Simulation summary

hybrid DFT (HSE06) predicts that triclinic Mo14V13CuO77 in P1 has a calculated band gap including spin-orbit coupling of 1.95 eV.
DFT (r2SCAN) predicts that the t-NbLaO4(0 0 1) surface (against: InP) has an ionization energy (IE) calculated with a semilocal XC functional of 7.34 eV and an EA (semi-local DFT) of 2.67 eV.